Computed values

We ran r2SCAN on Y2Cr2C3 [C2/m] and found that its shear modulus of elasticity is 78 GPa and its modulus of elasticity is 200 GPa.
When Ga4SiO8 [C2/m] is calculated with r2SCAN, the shear modulus of elasticity is 89 GPa and the modulus of elasticity is 231 GPa.
When transjordanite (dinickel phosphide) is calculated with r2SCAN, the shear modulus of elasticity is 42 GPa and the modulus of elasticity is 119 GPa.
When Nb3Te [Pm-3n] is calculated with r2SCAN, the shear modulus of elasticity is 92 GPa and the modulus of elasticity is 235 GPa.
We ran r2SCAN on spinel ZnIn2O4 [Fd-3m] and found that its shear modulus of elasticity is 64 GPa and its modulus of elasticity is 170 GPa.
Experimentally, TaRu (P4/mmm) has a Young's modulus of 250 GPa (L1_0). When TaRu [P4/mmm] is calculated with r2SCAN, the shear modulus of elasticity is 80 GPa and the modulus of elasticity is 218 GPa.
When Hf3Rh2In3 [P-62m] is calculated with r2SCAN, the shear modulus of elasticity is 63 GPa and the modulus of elasticity is 162 GPa.
When rock-salt LaN [Fm-3m] is calculated with r2SCAN, the shear modulus of elasticity is 72 GPa and the modulus of elasticity is 183 GPa.